Within r²SCAN+rVV10, KMgSbBr2Cl4 (C2, monoclinic) (remark: doubtful) is found to have an average electron effective mass of 1.06 m0.

Within DFT-r2SCAN, Na2Zn2SbAs (P-4m2, tetragonal) (remark: doubtful: the gap is so narrow that the bands may be inverted) is found to have an average electron effective mass of 0.03 m0.

AlGeP (P3m1, trigonal) was studied in rSCAN, where its average electron effective mass equals 0.35 m0.

C10H10Cl6IN2P (C2/m, monoclinic) was studied in DFT (LDA), where its average electron effective mass equals 1.11 m0.